Calculated properties

a free-standing (001) slab of polar orthorhombic (Pca21) Hf$_{0.5}$Zr$_{0.5}$O$_{2}$ with 2 cation layers (polar axis c, Hf and Zr in alternate planes, with 2 H2O taken up on each face and 1 × (H⁺ taken off on the positive face and H⁺ added on the negative face) per 26 Å² cell) was studied in r2SCAN+rVV10 (remark: not checked against measurements), where its bulk-referenced out-of-plane strain between cation planes 1 and 2 (labeled from the face with positive bound polarization charge) equals -0.7 %.